According to DFT-PBEsol, a neutral Li vacancy (next to 5 Li, 3 N and 1 O) in Li16Nb2N8O in R-3 (27-atom cell) has a total spin moment per cell of 1 μB and a maximum site-projected spin moment of 0.159 μB.
According to DFT-PBEsol, Ag4Bi4Se7S in R3m, No. 160 (remark: doubtful: the gap is so narrow that the bands may be crossed or inverted) has a calculated bandgap energy of 0.1 eV.